GaN (gallium nitride), Re on the Ga site, total magnetic moment 1 μB for q = +1 and 0 μB for q = 0
functional: HISS
mass-weighted displacement ΔQ between the charge states (+1/0): 1.49 amu^½ Å
largest displacement of an atom between the charge states (+1/0): 0.09 Å

the second transition state in the aqueous cleavage of the Si-N bond of Si(NHSiH3)2(NH2)-NH2 (a cluster model of silicon nitride) by OH⁻, 3 further explicit waters, etchant at 1 mol/L, associative path; at this point: H transfer
functional: ωB97M-V/SMD//B3LYP-D4
Si-N Wiberg bond order (bond to the leaving group): 0.53
intrinsic atomic orbital charge on the central Si: 1.69 e
intrinsic atomic orbital charge on the leaving N: -0.89 e

an adlayer of atomic Al on Ru(10-11), 0.93 nm² cell
functional: rev-vdW-DF2
work function (1.1 per nm²): 4.91 eV
mean Bader charge per adsorbate (1.1 per nm²): 1.17 e
work function (4.3 per nm²): 4.41 eV
mean Bader charge per adsorbate (4.3 per nm²): 1.12 e
work function (7.6 per nm²): 4.26 eV
mean Bader charge per adsorbate (7.6 per nm²): 1.05 e

Cl-covered Pt(111) (5.6 Cl atoms per nm² on the terrace), etch step *PtCl3 + *Cl → PtCl4(g) (the Pt is an adatom, and takes Cl from the terrace), lateral cell area of 1.07 nm²
functional: r²SCAN+rVV10
remark: not checked against measurements; its electronic state is in doubt
reaction energy (to the adsorbed products, before desorption): 0.12 eV
reaction energy (to the adsorbed product in its lowest form found): -0.05 eV

bare Mo(110) surface, reaction RuO4 → Ru* + O* + O* + O* + O*, lateral cell area: 1.12 nm²
functional: r²SCAN+rVV10
remark: not checked against measurements
reaction energy (from the separated reactants to the adsorbed products, with the surface annealed): -14.06 eV

gas-phase dissociation AlMe3(OMe2) → AlMe3 + Me2O
functional: B2GP-PLYP-D3(BJ)//ωB97X-D3(BJ)
remark: not checked against measurements
bond dissociation energy at 0 K: 0.84 eV

the reaction PF3* → PF2* + F* on Si-terminated PtSi(011) (axes b < a < c)
functional: rev-vdW-DF2
remark: not checked against measurements
reaction energy (each species adsorbed separately): -1.29 eV

gas-phase reaction Cu(hfac)(NH3) → Cu(hfac) + NH3, hfac: hexafluoroacetylacetonato
functional: PBE0-D3(BJ)
remark: this method missed its lab check
bond dissociation enthalpy at 298 K: 136.8 kJ/mol
reaction entropy at 298 K and 1 bar: 129 J/(mol K)

amorphous mixed oxide of indium, gallium and zinc in the atomic proportions 1:1:4, O atom (neighbours Ga at 1.84 Å (which has 4 O), Zn at 1.94 Å (4 O), Zn at 2.00 Å (4 O), In at 2.41 Å (5 O)), pristine, quenched model 3, 1 eV broadening, energies calibrated against the measured ZnO peak
functional: r²SCAN with a full core hole
remark: not checked against measurements; a learned potential made the glass
peak cross-section of the O K-edge absorption (1st of 2 peaks): 1.07 Mb
peak cross-section of the O K-edge absorption (2nd of 2 peaks): 0.43 Mb

amorphous mixed oxide of indium, gallium and zinc in the atomic proportions 3:2:1, O atom (bonded to 2 In and 1 Zn; 3.55 Å from the defect) at interstitial H (charge -1; as a hydroxyl; nearest metals Ga at 2.4 Å, In at 2.8 Å, In at 2.9 Å, In at 3.1 Å and Ga at 3.1 Å)
functional: DFT-r2SCAN
remark: not checked against measurements; a learned potential made the glass; metals trap two of the electrons, and in HSE06 such forms are almost never as stable as charge +1; includes a lasting rearrangement of the glass; without the cell's charged background, about 0.2 eV higher per unit of positive charge; with the core hole its sign may differ
initial-state O 1s binding-energy shift (relative to its element's mean in the defect-free film): -0.54 eV
initial-state O 1s binding-energy shift (relative to the same atom without the defect): -0.41 eV

interstitial C at the coincidence interface of NiAl(110) with two sheets of graphene, 1.04 nm² per solute atom, 9:20 coincidence of surface unit cells, 30° in-plane rotation, strain in graphene of 0.8% and -1.2%
functional: rev-vdW-DF2
remark: not checked against measurements; an idealized interface, with no sites tried inside the graphene
segregation energy from an interstitial site in bulk NiAl (negative if bound) (most stable site): -1.83 eV

the reaction RhCp(CO)2* + O* → Rh(CO)2* + cyclo[CH(O)CHCHCHCH]* on Rh(111)
functional: harmonic transition-state theory on RPBE//rev-vdW-DF2
remark: only an estimate, as no saddle converged
log10 of the forward rate constant in s⁻¹ (200 °C, per site at unit coverages): -13.2
log10 of the forward rate constant in s⁻¹ (300 °C, per site at unit coverages): -8.7
log10 of the forward rate constant in s⁻¹ (400 °C, per site at unit coverages): -5.6
log10 of the backward rate constant in s⁻¹ (300 °C, per site at unit coverages): -1.3

gas-phase dissociative ionization e⁻ + GaCl2(OiPr) → GaCl(OiPr) + Cl⁺ + 2 e⁻
functional: r²SCAN-D4//ωB97X-D3(BJ)
remark: not checked against measurements
thermochemical threshold energy at 0 K: 17.17 eV

silanol-terminated SiO2 (α-cristobalite, (101) face) with 4.9 single ≡Si–OH sites per nm², C atom (in C6H16HfN2; bonded to 3 H and C; one of 2 alike) of the adsorbed product of the step O-H* + O-Hf(NEtMe)3* → (O)2Hf(NEtMe)2* + HNEtMe (earlier: Hf(NEtMe)4 binds at O-H and loses NEtMe as HNEtMe), surface coverage 0.61 nm⁻²
functional: r²SCAN ΔSCF on r²SCAN+rVV10 geometries
remark: its lab check passed, but had no case like this; the product may have lower forms
core-level C 1s binding energy (from the vacuum level of the adsorbate-free surface, calibrated to one measured line): 290.14 eV

Mo3Al (space group Pm-3n, No. 223), Cu on the Al site
functional: DFT-r2SCAN
relaxation volume (216-site supercell): -2.3 Å³
distance from the defect atom to the nearest Mo atom: 2.74 Å
Bader charge of the Cu defect atom: -0.48 e

amorphous HfO2 with 6.7 OH per nm², reaction Ru(chd)(CO)3 → Ru(chd)(CO)2* + CO (Ru(chd)(CO)3 = tricarbonyl(1,3-cyclohexadiene)ruthenium), 1.19 nm² cell
functional: optB88-vdW//r²SCAN+rVV10
remark: r2SCAN+rVV10 missed its lab check on barriers; one patch of a glass that a learned potential made
activation barrier (from the adsorbed state): 1.39 eV
transition-state energy (relative to the separated reactants): 0.25 eV

Ta (space group Im-3m), under a constant hydrostatic pressure of 4 GPa, in tension along [100], other stresses relaxed, stress and strain counted from the hydrostatic state
functional: DFT-r2SCAN
strain enthalpy (at 1% tensile strain): 0.8 meV/atom
strain enthalpy (at 2.5% tensile strain): 5.0 meV/atom
strain enthalpy (at 5% tensile strain): 19.8 meV/atom
strain enthalpy (at 7.5% tensile strain): 42.4 meV/atom
strain enthalpy (at 10% tensile strain): 70.5 meV/atom
strain enthalpy (at 12.5% tensile strain): 103.3 meV/atom

beta-silicon nitride (space group P63/m, No. 176), interstitial H atom, charge 0, spin 1/2, about C3h symmetry, nucleus: N with 3 Si at 1.74 Å, 2.8 Å from the atom with the most spin, mean of 6 alike
functional: DD-PBE0 on HSE06 geometries
remark: this charge is never the stable one
isotropic ¹⁴N hyperfine coupling a: 0.20 MHz
axial ¹⁴N hyperfine coupling b (A∥ = a + 2b): 0.65 MHz
quadrupole coupling eQVzz/h of ¹⁴N: -2.36 MHz
net spin on the atom (in its Voronoi cell): 0.008 electrons

(2×1)-reconstructed Si(100) surface with each dimer atom capped by a single H, band of the Si-H stretch of SiH bonded to three Si (one mode per cell) at the reacting site after the step Si-H* + HfBr4 → Si-HfBr3* + HBr, lateral cell size 1.2 nm²
functional: r²SCAN+rVV10
remark: not checked against measurements; this method's intensities are noisy on Si and Ge, and weak ones by twofold or more; the product may have lower forms
infrared intensity (per cell, field normal to the surface): 6.7 km/mol

Ta at the Ru(0001)/TiN(111) coincidence interface with N-terminated TiN, solute coverage 1 atom per 1.01 nm², 16:13 coincidence cell, 13.9° rotation, TiN strained 0.3% and 0.3%
functional: DFT-PBEsol
remark: the same calculation in r2SCAN missed its lab check; an idealized interface, with no sites tried inside the TiN
Rice-Wang change in the work of separation per solute atom (negative if embrittling) (solute on the Ru fracture surface): 1.54 eV

Mo2As3 (space group C2/m), r2SCAN structure, axes b < c < a
functional: HSE06 + Boltzmann transport with a constant mean free path
remark: the same calculation in r2SCAN missed its lab check; so anisotropic that a polycrystal's value can lie far from the mean
apparent carrier density from the size of the mean Hall coefficient at 295 K: 0.706 ×10²² cm⁻³
Hall mobility at 295 K per nm of mean free path: 2.01 cm²/(V s)

gaseous GaH(OMe), name: hydrido(methoxo)gallium
functional: PBE0-D3(BJ)//ωB97X-D3(BJ)
remark: not checked against measurements
vertical ionization energy: 8.13 eV
adiabatic ionization energy: 7.12 eV
vertical electron affinity: 0.97 eV
adiabatic electron affinity: 1.45 eV
anion vertical detachment energy: 1.81 eV

Σ3 (110) twist grain boundary in fluorite NiSi2
functional: r²SCAN + Landauer transport
remark: this method missed its lab check on pure metals' clean boundaries
specific resistance: 2.63 fΩ m²
mean electron reflection probability: 58.7 %
Landauer conductance per area: 0.2228 ×10¹⁵ S/m²

gaseous GeH2(PMe3), name: dihydrido(trimethylphosphine)germanium
functional: ωB97M-V//ωB97X-D3(BJ)
remark: not checked against measurements
vertical ionization energy: 7.56 eV
adiabatic ionization energy: 6.83 eV

B-Nb2O5 (space group C2/c), As on O's site, on the 8f site with 2 Nb neighbours at a mean 1.94 Å
functional: DFT-r2SCAN
distance from the As atom to its nearest neighbour, O (charge +5): 1.73 Å
displacement of the As atom from the lattice site (charge +5): 1.42 Å
distance from the As atom to its nearest neighbour, O (charge +3): 1.80 Å
displacement of the As atom from the lattice site (charge +3): 1.24 Å
distance from the As atom to its nearest neighbour, Nb (charge -1): 2.26 Å
displacement of the As atom from the lattice site (charge -1): 0.43 Å

Ni substituting for Si at the coincidence interface of Pnma NiSi(010) with Ta-terminated WC-type TaN(0001), antisite coverage of 1 per 1.42 nm², lattice matching 5:19 (surface cells), θ = 7.4°, ε(TaN) = 3.5%, -3%
functional: DFT-r2SCAN
remark: not checked against measurements; an idealized interface, with no sites tried inside the TaN; the host has moments that may be an artifact; the conductor would break within itself first
free-surface segregation energy from a substitutional site in bulk NiSi (negative if bound) (antisite atom on the NiSi fracture surface): -1.74 eV

gas-phase electron–RhCl(CO)2 collision process yielding the Rh(CO)2⁺ fragment ion, a neutral Cl atom and 2 free electrons
functional: PBE0-D3(BJ)//ωB97X-D3(BJ)
remark: not checked against measurements; a ground state's spin is unsure
thermochemical threshold energy at 0 K: 11.53 eV

one H2O molecule incorporated in a-InGaZnO4 (intact or as two OH groups), mean over sites beside voids, Fermi level at the conduction band minimum, against water vapour
functional: HISS
remark: a learned potential made the glass; not checked against measurements, and a related check on crystals missed; without dispersion
formation energy (charge 0, as two hydroxyls): -0.98 eV
formation energy (charge 0, as a whole molecule): -0.58 eV

SiC/θ-CuAl2(001) (Al-terminated)
functional: optB88-vdW//rev-vdW-DF2
remark: the same calculation in rev-vdW-DF2 missed its lab check
formation energy (against CH4(g), SiH4(g) and H2(g)): 1.85 eV

Zn-doped tetragonal (P42/nmc) Hf0.5Zr0.5O2 with Zn on 3.12% of cation sites and compensating vacancies on 1.56% of O sites, in-plane lattice fixed to the polar phase's (111) plane at 0% biaxial strain, most stable orientation of this phase, one Zr16Hf15ZnO63 special quasirandom structure
functional: r²SCAN+rVV10
remark: not checked against measurements
shortest edge of the pseudocubic cell: 5.071 Å
middle edge of the pseudocubic cell: 5.072 Å
longest edge of the pseudocubic cell: 5.190 Å

fluorinated β-Ga2O3(010), with 2.9 terminal F and 8.7 bridging F per nm², etch step *GaF3 + HF(g) → *GaF3-F + H (on 1 O) (HF splitting its H-F bond), periodic slab with a lateral area of 1.37 nm²
functional: transition-state theory on r²SCAN+rVV10
remark: not checked against measurements; the surface is metastable, as it has a lower form
log10 of the rate of crossing the barrier in s⁻¹ (from the gas at 1 Torr, per free site, 600 °C): 4.2
log10 of the rate constant of crossing the barrier in s⁻¹ (from the adsorbed state, 25 °C): -4.4
log10 of the rate constant of crossing the barrier in s⁻¹ (from the adsorbed state, 250 °C): 3.1
log10 of the rate constant of crossing the barrier in s⁻¹ (from the adsorbed state, 600 °C): 7.2

wurtzite Al0.83Sc0.17N with charge-compensating vacancies on 4.17% of cation sites and 4.17% of N sites, fully relaxed, single Al38Sc8N46 SQS
functional: DFT-HSE06
remark: the same calculation in r2SCAN+rVV10 missed its lab check
electromechanical coupling kt²: 17.1 %